At the GGA-PBEsol level, diffusion of the O interstitial or interstitialcy along the Σ11 (113)[1-10] symmetric tilt grain boundary in rock-salt TiN (remark: not checked against measurements) shows an energy change on moving the defect from bulk TiN to the boundary (negative if energetically favourable) of -6.11 eV.